First-principles data

Q: What does DFT (PBEsol) give for a neutral Hg vacancy (site 2 of 4) in Cd4Hg4S5Te3 [Pm] (32-atom cell, from the pure elements) (remark: doubtful)?
A: The formation energy is 1.23 eV.

Task: estimate the HSE12s result for the (001) face of orthorhombic B$_3$Nb$_2$ [#63] (4.7 Å film) (remark: doubtful).
Answer: density of states within about 0.2 eV of the Fermi level 0.350 states/eV per atom